First-principles data

DFT (r2SCAN) gives LaSc4Cu5 [P4/mmm] an average partial charge on lanthanum by Bader partitioning of 1.00 e, an average partial charge on scandium by Bader partitioning of 1.49 e and an average partial charge on copper by Bader partitioning of -1.40 e.

r²SCAN+rVV10 gives C6H7Cl2N [P-1] an average partial charge on carbon by Bader partitioning of 0.18 e, an average partial charge on hydrogen by Bader partitioning of 0.20 e, an average partial charge on nitrogen by Bader partitioning of -1.37 e and an average partial charge on chlorine by Bader partitioning of -0.54 e.